First-principles data

reactant complex of the gas-phase silylation Cu(iPr-amd) + SiH4 → Cu(SiH3) + HiPr-amd, singlet; HiPr-amd: N,N'-diisopropylacetamidine, iPr-amd: N,N'-diisopropylacetamidinate | PW6B95-D3(BJ)//ωB97X-D3(BJ) (remark: not checked against measurements) | enthalpy minus the summed enthalpies of the isolated reactants, all at 298 K -89.4 kJ mol⁻¹
intermediate along the Pt(CH3)2(CO)2 + SiH4 → Pt(SiH3)(CH3)(CO)2 + CH4 silylation pathway in the gas phase, singlet, of the bonds the reaction breaks or makes it has only Pt-C (old) and Pt-Si (new) | ωB97M-V//ωB97X-D3(BJ) (remark: not checked against measurements) | enthalpy minus the summed enthalpies of the isolated reactants, all at 298 K 32.6 kJ mol⁻¹